Computed values

C40 TaSi2 (space group P6422), dilute Nb solute by DFT-r2SCAN => solution energy of Nb on the Ta site -1.62 eV, heat of solution of niobium on the tantalum sublattice at the solubility limit 0.00 eV, Nb_Ta defect relaxation volume ΔV$_{rel}$ 0.4 Å3, solute–vacancy binding energy of Nb substituting for Ta -0.01 eV